According to r2SCAN, a (103)-oriented surface of Co₉Si (Imma) has a surface energy σ of 2.5 J m-2.